monoclinic LiO2RbSn [No. 12] by r2SCAN+rVV10 => hole mass (along b) 1.7 m_e, hole mass (at 11° from c) 2.1 m_e, hole mass (at 11° from the normal to the bc plane) 3.7 m_e
TlCeO(PO4) [C2/c] by DFT-r2SCAN => hole mass (along b) 2.0 m_e, hole mass (at 9° from [101]) 3.1 m_e, hole mass (at 4° from [10−1]) 3.9 m_e
monoclinic Ca3N6PuSm2 [No. 12] by DFT-r2SCAN => hole mass (along a) 1.1 m_e, hole mass (along b) 1.2 m_e, hole mass (normal to the ab plane) 2.8 m_e
monoclinic MnMo2O8Rb [No. 12] by r2SCAN+U => hole mass (along a) 4.5 m_e, hole mass (along b) 13 m_e
triclinic C6H10N6O4 [No. 2] by r2SCAN+rVV10 => hole mass (at 4° from [110]) 2.5 m_e, hole mass (at 16° from [1−10]) 4.4 m_e
orthorhombic Cl5In2V [No. 44] by r2SCAN+U+rVV10 => hole mass (along c) 0.73 m_e, hole mass (along a) 1.3 m_e, hole mass (along b) 1.9 m_e
orthorhombic Cs3VCl6·4H2O [No. 71] by r2SCAN+U => hole mass (along b) 8.4 m_e, hole mass (along a) 25 m_e
tetragonal Cl4Np [No. 141] by r2SCAN+rVV10 => hole mass (in the ab plane) 8.4 m_e, hole mass (along c) 7.3 m_e
rhombohedral K2LiAlF6 [R-3m] by DFT-r2SCAN => hole mass (in the ab plane) 6.3 m_e, hole mass (along c) 41 m_e
triclinic Br6CrIn2Sn [No. 2] by r2SCAN+U+rVV10 => hole mass (at 16° from b) 5.1 m_e, hole mass (at 9° from [11−1]) 8.9 m_e, hole mass (at 26° from the normal to the bc plane) 29 m_e
rhombohedral Ca3LiO6Os [No. 167] by DFT-r2SCAN => hole mass (in the ab plane) 7.2 m_e, hole mass (along c) 8.0 m_e
monoclinic CaNO2Ta [No. 14] by DFT-r2SCAN => hole mass (along b) 0.41 m_e, hole mass (along a) 0.52 m_e, hole mass (normal to the ab plane) 11 m_e